Calculated properties

When Al2HfN2 (R-3m) is calculated with BEEF-vdW, the volume per atom is 12 Å³/atom. We ran DFT (r2SCAN) on HfV2N (P4/nmm) and found that its volume per atom is 13 Å³/atom. We ran DFT (r2SCAN) on Ge3Si (C2/m) and found that its volume per atom is 22 Å³/atom. We ran DFT (r2SCAN) on AuCuGaAl (Cmme) and found that its volume per atom is 16 Å³/atom. We ran DFT (r2SCAN) on InSn (Pm-3m) and found that its volume per atom is 27 Å³/atom. We ran PET-OMat-S (machine-learned potential) on Mn2FeGa (F-43m) (-3% biaxial strain in the (001) plane) and found that its volume per atom is 12 Å³/atom. We ran r2SCAN-L on Al4NAs3 (Amm2) ((010)-plane biaxial strain: +3%) and found that its volume per atom is 20 Å³/atom. We ran AM05 on InGa2N3 (Imm2) and found that its volume per atom is 13 Å³/atom. We ran DFT (PBEsol) on Sc3AlN4 (R-3m) and found that its volume per atom is 10 Å³/atom. We ran DFT (r2SCAN) on YSi2TaO8 (I-4) and found that its volume per atom is 10 Å³/atom. When FrBiBr6 (R-3) ((11-20)-plane biaxial strain: +2.25%) is calculated with PET-MAD-S 1.6 (machine-learned potential), the volume per atom is 36 Å³/atom. We ran hybrid DFT (HSE06) on BaCa3Zn4Ge4 (C2/m) (uniaxial strain ε = -1.6% along [001]) and found that its volume per atom is 23 Å³/atom. We ran DFT (LDA) on Sn4Zn2S3Se3 (P3m1) and found that its volume per atom is 28 Å³/atom. We ran r2SCAN+D3(BJ) on ZrSn2S5Se (P3m1) ((0001)-plane biaxial strain: +0.8%) and found that its volume per atom is 24 Å³/atom. We ran r2SCAN+D3(BJ)-ATM+SOC on TaNb3Pd4 (I4/mmm) and found that its volume per atom is 16 Å³/atom. When RuSi4P4 (P1) is calculated with DFT (r2SCAN), the volume per atom is 17 Å³/atom. We ran r2SCAN+D3(BJ) on Y2Se3 (R-3m) and found that its volume per atom is 28 Å³/atom. When Mg3ZnSi2O8 (P-3m1) is calculated with rigid-ion Morse (force field), the volume per atom is 11 Å³/atom. We ran MACE-MPA-0+D3(BJ) (machine-learned potential) on ThSe2Cl2 (C2/m) (-3% biaxial strain in the (001) plane) and found that its volume per atom is 28 Å³/atom. We ran PET-OMAD-S (machine-learned potential) on ScAlN2 (R3m) (12 GPa) and found that its volume per atom is 12 Å³/atom. We ran vdW-DF2 on BaP (C2/m) and found that its volume per atom is 34 Å³/atom. When CaZnAuAl (Cmc21) is calculated with DFT (PBEsol), the volume per atom is 19 Å³/atom. When ZrSSe (P3m1) is calculated with HSE06+D3(BJ), the volume per atom is 23 Å³/atom. We ran DFT (r2SCAN) on Sc4SiSe3 (I4/mmm) (uniaxial strain ε = +2% along [100]) and found that its volume per atom is 21 Å³/atom.